Simulation summary

- Sn₂BaO₃(110) surface (C2/c), film 10.0 angstroms in thickness: DFT (PBEsol) ionization energy 4.51 eV
- Pb₄Se₃Te(110) surface (P4/mmm), film 6.2 angstroms in thickness: r2SCAN meta-GGA ionization energy 4.52 eV